compound  symmetry  system  method  remark  result
tetragonal titanium disulphide  P42/mnm  external pressure of 6 GPa  r²SCAN  without LO-TO splitting  ω_max(Γ) 438 cm-1
tetragonal SnGe3O4  I4mm  -  HSE06  -  calculated VBM–CBM gap 1.18 eV
BaCaSn2O6  Imm2  -  PBEsol  without LO-TO splitting  ω_max(Γ) 715 cm-1
AsTaO4  I41/a  -  HISS  -  calculated lowest direct bandgap 4.111 eV
LuO2  P-1  -  PET-MAD-S 1.6 (machine-learned potential)  without LO-TO splitting  ω_max(Γ) 869 cm-1
tetragonal AgPdCuSn  I-4m2  -  HSEsol  -  calculated VBM–CBM gap 0.00 eV
CrFe2Pd2  I4/mmm  at 3 GPa  PET-OMat-S (machine-learned potential)  -  wavenumber of the lowest-lying optical phonon at the Brillouin zone centre (negative if imaginary) 92.69 cm-1
3R beta-CuCNS  R3m  -  r²SCAN  -  compression modulus 53 GPa